Calculated properties

baddeleyite (zirconium(IV) oxide), Ge–Sr defect pair (Ge_Zr–Sr_Zr), charge -1, spin 1/2, about C1 symmetry, nucleus: O with 1 Ge at 1.85 Å, 1 O at 2.12 Å, 1 Zr at 2.17 Å and 1 Sr at 2.54 Å, 2.12 Å from the atom with the most spin; HSE06 (remark: this charge is never the stable one); net p spin on the atom (in its PAW sphere) 0.410 electrons
sapphire (aluminum(III) oxide), Ru substituting for Al (Ru_Al), charge -2, spin 1/2, about C1 symmetry, nucleus: O with 3 Al at 1.75 to 1.86 Å and 1 Ru at 2.23 Å, 2.23 Å from the atom with the most spin; HSE06 (remark: this charge is never the stable one); net p spin on the atom (in its PAW sphere) 0.040 electrons